First-principles data

We ran r2SCAN molecular dynamics on the recoil ejection of MgF4 from the surface of MgO(100) with each replaced O exchanged for 2 F, 11.4 per nm², starting from the bare surface (MgF4 kicked as a unit along the outward surface normal, shared ligands included, bound by 1 Mg-F and 7 F-Mg bonds, Mg 0.45 Å below the topmost atom, 1.41 nm² supercell, T = 0 K, one 23.88 eV recoil trajectory) (remark: the fragment may still share charge with the slab where its flight was stopped) and found that its E_kin,⊥(MgF4) at t = 70.64 fs is 6.99 eV and its E_kin,⊥(MgF4) at t = 83.99 fs is 6.16 eV.